Computed values

(10-10)-oriented Al2O3 surface [P6_3/mmc], film thickness 10.5 Å
functional: hybrid DFT (HSE06)
valence band maximum below the vacuum level: 7.1 eV

PbSbO2I, film, in (110) orientation,, ~11 Å thick, indexed on the ordered crystal's axes
functional: DFT (PBEsol)
a-axis lattice constant: 7.833 Å
cell length b: 8.520 Å
average nearest-neighbor distance: 2.288 Å
thickness t measured between outermost atomic centres: 10.86 Å

InPt2S3 [P-3m1], Cd_In, x_Cd = 16.7%
functional: DFT (r2SCAN)
a-axis lattice constant: 7.216 Å
length of lattice vector c: 5.160 Å
average nearest-neighbor distance at the 6-coordinate dopant site: 2.845 Å
atomic volume change ΔΩ/Ω_0: -0.999 %

GaIn3Zn4Zr8 [Immm]
functional: DFT (r2SCAN)
remark: doubtful: it includes the strain energy of another functional's geometry
formation energy per atom: -0.4 eV/atom

(001)-oriented Al4CrHf surface [Pmma], film thickness 19.7 Å
functional: DFT (r2SCAN)
work function Φ: 4.2 eV

GaInSe2 [P-6m2], Cl_Se (site 2 of 4), sublattice concentration 1/24
functional: r2SCAN+D4
remark: doubtful
energy of substitution: 0.9 eV

MnPSe4 [C2/m], 2D sheet, 2 layers thick
functional: PBEsol+DMFT
largest screened d-shell local moment in the paramagnetic phase: 2.656 μB
maximum instantaneous local moment of a d shell: 3.005 μB

(001)-oriented HfNi2Si surface [Pmma], film thickness 6.0 Å
functional: DFT (r2SCAN)
work function Φ: 4.2 eV